## N substituting for O near the a-Al₂O₃/a-In₃GaZn₂O₈ interface, d_int = 0.1 Å (in a-In₃GaZn₂O₈, from interface #1)
HSE06 results
remark: one site in one model; a metastable level; the glass itself may hold the carrier; this method missed its lab check
trap energy ET − EV for the +1/0 transition, with respect to the a-In₃GaZn₂O₈ valence band: 1.54 eV
trap energy ET − EV for the 0/-1 transition, with respect to the a-In₃GaZn₂O₈ valence band: 1.62 eV

## In on Hf's site near the interface of amorphous HfO2 on amorphous In3GaZn2O8, 2.1 Å into the amorphous HfO2 from interface 1, at a site bonded to 8 O
r²SCAN results
remark: one site in one model; one charge is only metastable; the same calculation in HSE06 missed its lab check
trap energy ET − EV for the 0/-1 transition, with respect to the a-In₃GaZn₂O₈ valence band: -0.08 eV